DFT-r2SCAN predicts that C1 N2 Nb1 Ti2 (P-3m1, #164) has a superconducting gap variation over the Fermi surface (r2SCAN) of 113 %, a r2SCAN superconducting coherence length in the clean limit of 45 nm, a r2SCAN London penetration depth λ_L in the clean limit of 98 nm, an electron–phonon coupling constant times mean square phonon energy in r2SCAN of 942 meV² and a r2SCAN logarithmically averaged phonon energy ħω_log of 30.3 meV.
DFT-r2SCAN predicts that Na2 S6 Ta3 (R32, #155) has a superconducting gap variation over the Fermi surface (r2SCAN) of 64 %, a r2SCAN superconducting coherence length in the clean limit of 398 nm, a r2SCAN London penetration depth λ_L in the clean limit of 103 nm, an electron–phonon coupling constant times mean square phonon energy in r2SCAN of 226 meV² and an ω_ln of 16.6 meV.
DFT-r2SCAN predicts that As1 Hg1 Sb1 Sn3 (P2₁/m, #11) has a superconducting gap variation over the Fermi surface (r2SCAN) of 23 %, a r2SCAN superconducting coherence length in the clean limit of 118 nm, a r2SCAN London penetration depth λ_L in the clean limit of 47 nm, an electron–phonon coupling constant times mean square phonon energy in r2SCAN of 92 meV² and a r2SCAN logarithmically averaged phonon energy ħω_log of 7.5 meV.
DFT-r2SCAN gives N5 Zr6 (C2/m, #12) a superconducting gap variation over the Fermi surface (r2SCAN) of 43 %, a ξ_0 (clean limit) of 91 nm, a r2SCAN London penetration depth λ_L in the clean limit of 65 nm, an electron–phonon coupling constant times mean square phonon energy in r2SCAN of 909 meV² and a r2SCAN logarithmically averaged phonon energy ħω_log of 30.7 meV.
DFT-r2SCAN predicts that In11 S16 (P-4m2, #115) has a superconducting gap variation over the Fermi surface (r2SCAN) of 58 %, a r2SCAN superconducting coherence length in the clean limit of 423 nm, a r2SCAN London penetration depth λ_L in the clean limit of 127 nm, an electron–phonon coupling constant times mean square phonon energy in r2SCAN of 227 meV² and a r2SCAN logarithmically averaged phonon energy ħω_log of 13.9 meV.
DFT-r2SCAN gives O5 Sc6 (C2/m, #12) a superconducting gap variation over the Fermi surface (r2SCAN) of 29 %, a ξ_0 (clean limit) of 27 nm, a r2SCAN London penetration depth λ_L in the clean limit of 83 nm, an electron–phonon coupling constant times mean square phonon energy in r2SCAN of 740 meV² and a r2SCAN logarithmically averaged phonon energy ħω_log of 26.5 meV.
DFT-r2SCAN gives N2 O1 Zr6 (Pnnm, #58) a superconducting gap variation over the Fermi surface (r2SCAN) of 48 %, a ξ_0 (clean limit) of 40 nm, a r2SCAN London penetration depth λ_L in the clean limit of 112 nm, an electron–phonon coupling constant times mean square phonon energy in r2SCAN of 539 meV² and a r2SCAN logarithmically averaged phonon energy ħω_log of 23.2 meV.
DFT-r2SCAN predicts that N6 Y1 Zr5 (C2/m, #12) has a superconducting gap variation over the Fermi surface (r2SCAN) of 43 %, a r2SCAN superconducting coherence length in the clean limit of 72 nm, an intrinsic London penetration depth of 39 nm, an electron–phonon coupling constant times mean square phonon energy in r2SCAN of 1090 meV² and a r2SCAN logarithmically averaged phonon energy ħω_log of 30.4 meV.
DFT-r2SCAN gives C2 Mo3 (Pnnm, #58) a superconducting gap variation over the Fermi surface (r2SCAN) of 26 %, a r2SCAN superconducting coherence length in the clean limit of 24 nm, a r2SCAN London penetration depth λ_L in the clean limit of 69 nm, an electron–phonon coupling constant times mean square phonon energy in r2SCAN of 934 meV² and a r2SCAN logarithmically averaged phonon energy ħω_log of 22.8 meV.
DFT-r2SCAN gives Dy1 Pd2 Sn1 (Fm-3m, #225) a superconducting gap variation over the Fermi surface (r2SCAN) of 47 %, a r2SCAN superconducting coherence length in the clean limit of 44 nm, an intrinsic London penetration depth of 70 nm, an electron–phonon coupling constant times mean square phonon energy in r2SCAN of 58 meV² and a r2SCAN logarithmically averaged phonon energy ħω_log of 4.3 meV.
DFT-r2SCAN gives C3 Nb2 Ti1 (Immm, #71) a superconducting gap variation over the Fermi surface (r2SCAN) of 35 %, a r2SCAN superconducting coherence length in the clean limit of 79 nm, a r2SCAN London penetration depth λ_L in the clean limit of 41 nm, an electron–phonon coupling constant times mean square phonon energy in r2SCAN of 1324 meV², a r2SCAN logarithmically averaged phonon energy ħω_log of 33.6 meV and a μ₀H_c(0 K) of 79 mT.
DFT-r2SCAN predicts that C4 N1 Nb5 (R3m, #160) has a superconducting gap variation over the Fermi surface (r2SCAN) of 53 %, a r2SCAN superconducting coherence length in the clean limit of 15 nm, an intrinsic London penetration depth of 77 nm, an electron–phonon coupling constant times mean square phonon energy in r2SCAN of 1261 meV² and a r2SCAN logarithmically averaged phonon energy ħω_log of 20.4 meV.
DFT-r2SCAN gives ScTc2 (P63/mmc) a superconducting gap variation over the Fermi surface (r2SCAN) of 51 %, a ξ_0 (clean limit) of 15 nm, a r2SCAN London penetration depth λ_L in the clean limit of 73 nm, an electron–phonon coupling constant times mean square phonon energy in r2SCAN of 335 meV² and a r2SCAN logarithmically averaged phonon energy ħω_log of 13.2 meV.
DFT-r2SCAN predicts that DyS (Fm-3m) has a superconducting gap variation over the Fermi surface (r2SCAN) of 59 %, a r2SCAN superconducting coherence length in the clean limit of 224 nm, a r2SCAN London penetration depth λ_L in the clean limit of 36 nm, an electron–phonon coupling constant times mean square phonon energy in r2SCAN of 195 meV², a r2SCAN logarithmically averaged phonon energy ħω_log of 11.7 meV and a depairing current density J_d of the defect-free crystal of 34 MA/cm².
DFT-r2SCAN predicts that N3 Ti4 (R-3m, #166) has a superconducting gap variation over the Fermi surface (r2SCAN) of 52 %, a r2SCAN superconducting coherence length in the clean limit of 124 nm, a r2SCAN London penetration depth λ_L in the clean limit of 66 nm, an electron–phonon coupling constant times mean square phonon energy in r2SCAN of 942 meV² and an ω_ln of 35.2 meV.
DFT-r2SCAN gives C2 Mo5 (C2/c, #15) a superconducting gap variation over the Fermi surface (r2SCAN) of 24 %, a r2SCAN superconducting coherence length in the clean limit of 23 nm, a r2SCAN London penetration depth λ_L in the clean limit of 74 nm, an electron–phonon coupling constant times mean square phonon energy in r2SCAN of 649 meV² and an ω_ln of 19.2 meV.
DFT-r2SCAN gives Al3 Ca3 Si5 Sr1 (Pmm2, #25) a superconducting gap variation over the Fermi surface (r2SCAN) of 76 %, a r2SCAN superconducting coherence length in the clean limit of 88 nm, a r2SCAN London penetration depth λ_L in the clean limit of 74 nm, an electron–phonon coupling constant times mean square phonon energy in r2SCAN of 273 meV² and a r2SCAN logarithmically averaged phonon energy ħω_log of 10.9 meV.